Computed values

interstitial O at the asymmetric 52.2° grain boundary (3 -4 0)/(2 -11 10) (Σ75) in bcc Mo, site ranked 27 of 142 from the most stable by a learned potential, 0.67 solute atoms per nm² | r2SCAN (remark: the solute changed the boundary's structure) | shortest O-Mo distance 2.06 Å | Bader charge of the O solute -1.24 e | Voronoi volume of the O solute 12.1 Å³